Calculated properties

## Bi₄(P₂S₆)₃ [P2₁/c]
r²SCAN+rVV10 results
hole mass (at 10° from the normal to the bc plane): 1.0 m_e
hole mass (at 10° from c): 1.6 m_e
hole mass (along b): 1.7 m_e

## PdTeO₄ [P2₁/c]
r2SCAN meta-GGA results
hole mass (at 6° from the normal to the bc plane): 1.7 m_e
hole mass (along b): 2.1 m_e
hole mass (at 6° from c): 3.6 m_e

## RbScAs₂O₇ [P2₁/c]
r2SCAN meta-GGA results
hole mass (normal to the ab plane): 3.0 m_e
hole mass (along b): 8.6 m_e
hole mass (along a): 15 m_e

## AlTaS₄ [P2/m]
r²SCAN+rVV10 results
hole mass (at 2° from a): 0.22 m_e
hole mass (along b): 1.4 m_e
hole mass (at 2° from the normal to the ab plane): 1.5 m_e

## VSBr [P2₁/m]
r²SCAN+rVV10 results
hole mass (along c): 1.5 m_e
hole mass (along b): 2.0 m_e
hole mass (normal to the bc plane): 7.1 m_e

## IrSe2 [Pnma]
r2SCAN meta-GGA results
hole mass (along b): 0.78 m_e
hole mass (along a): 1.4 m_e
hole mass (along c): 3.1 m_e

## AuAlTe₂ [P1]
r²SCAN+rVV10 results
hole mass (at 14° from [110]): 0.27 m_e
hole mass (at 8° from [1−10]): 0.36 m_e
hole mass (at 7° from c): 1.9 m_e

## CsLaO₂ [P6₃/mmc]
r2SCAN meta-GGA results
hole mass (in the ab plane): 2.6 m_e
hole mass (along c): 2.7 m_e

## KBCl4 [P21/m]
r²SCAN+rVV10 results
hole mass (along a): 3.1 m_e
hole mass (normal to the ab plane): 5.0 m_e
hole mass (along b): 12 m_e

## GeCl₂ [C2/c]
r²SCAN+rVV10 results
hole mass (at 3° from [10−1]): 0.59 m_e
hole mass (along b): 0.80 m_e
hole mass (at 18° from [101]): 3.5 m_e

## Sr₂NbVO₆ [C2/m]
r²SCAN+U results
hole mass (along c): 2.4 m_e
hole mass (along a): 6.2 m_e
hole mass (along b): 9.1 m_e

## C8H8Br4 [P21/c]
r²SCAN+rVV10 results
hole mass (at 14° from [101]): 0.91 m_e
hole mass (along b): 2.2 m_e
hole mass (along [10−1]): 3.9 m_e

## Ba2ICl3 [P-4m2]
r²SCAN+rVV10 results
hole mass (in the ab plane): 0.85 m_e
hole mass (along c): 30 m_e

## Ag₆W₃O₈(TeO₃)₄ [C2/c]
r2SCAN meta-GGA results
hole mass (along b): 8.0 m_e
hole mass (along c): 16 m_e

## PbInTiBr₆ [P1]
r²SCAN+U+rVV10 results
hole mass (at 22° from [11−1]): 1.5 m_e
hole mass (at 25° from [1−11]): 2.2 m_e
hole mass (at 11° from [111]): 6.2 m_e

## Cs2KSn2Br7 [I4/mmm]
r²SCAN+rVV10 results
hole mass (in the ab plane): 0.11 m_e

## Ba₂HfSe₂S₂ [I4/mmm]
r²SCAN+rVV10 results
hole mass (in the ab plane): 1.6 m_e
hole mass (along c): 0.47 m_e

## C13H13N3O2S [P-1]
r²SCAN+rVV10 results
hole mass (at 9° from c): 6.7 m_e
hole mass (at 16° from [11−1]): 17 m_e
hole mass (at 18° from the normal to the bc plane): 30 m_e

## InPO₄ [I4₁/amd]
r2SCAN meta-GGA results
hole mass (in the ab plane): 2.7 m_e
hole mass (along c): 7.8 m_e

## RbNaMnCl₄ [P2₁/m]
r²SCAN+U+rVV10 results
hole mass (along b): 0.77 m_e

## C4H8AsOPS2 [P-1]
r²SCAN+rVV10 results
hole mass (at 16° from c): 2.7 m_e
hole mass (at 13° from the normal to the ac plane): 5.8 m_e
hole mass (at 22° from a): 9.5 m_e

## C₄H₁₂CoN₂O₆S₂ [P2₁/c]
r²SCAN+rVV10 results
hole mass (along a): 6.3 m_e

## ordered Rb₁.₅Na₀.₅Te [Ibam]
r²SCAN+rVV10 results
hole mass (along c): 3.2 m_e
hole mass (along a): 6.5 m_e
hole mass (along b): 36 m_e

## K₃Sr₂SbO₆ [C2/m]
r2SCAN meta-GGA results
hole mass (at 3° from a): 3.1 m_e
hole mass (along b): 3.8 m_e
hole mass (at 3° from the normal to the ab plane): 18 m_e